Simulation summary

| crystal | space group | theory | result |
|---|---|---|---|
| RbAgMnBr₆ | #149 | r2SCAN+U+rVV10 | net magnetic moment μ 0.3 μ_B/atom |
| NiCuAu | #12 | HSE | largest unsigned sphere-projected magnetic moment among nickel sites 0.96 μB |
| BaAgInTe3 | P21/m | r2SCAN+rVV10 | E_hull 56 meV/atom; atomisation energy per atom 3.48 eV atom⁻¹; mass per unit volume 5.84 g/cm3; formation energy with SOC -0.882 eV atom⁻¹ |
| C14H13CuN3OS | P-1 | r2SCAN+rVV10 | site-resolved magnetic moment (Cu) 0.63 μB; site-resolved magnetic moment (O) 0.07 μB |
| MgAg₃Au₂ | #65 | r²SCAN | elastic constant C11 130 GPa; elastic constant C12 101 GPa; elastic constant C13 92.9 GPa; elastic constant C22 133 GPa; elastic constant C23 94.4 GPa; elastic constant C33 135 GPa |
| HfRuPtAl | #119 | r²SCAN | small-sphere absorption in water over the 400–700 nm range 13 μm²/μm³; small-sphere absorption in water over the 700–1350 nm range 3.1 μm²/μm³ |
| Sr₃Ge₄ | #71 | r²SCAN | intensity reflection coefficient at 450 nm 44 %; intensity reflection coefficient at 550 nm 33 %; intensity reflection coefficient at 633 nm 30 %; intensity reflection coefficient at 650 nm 30 % |
| Y₆CuSb₂ | #189 | r2SCAN+rVV10 | Sb 5p orbital occupancy per atom 3.8; band center ε_5p − E_F of occupied Sb states -3.23 eV |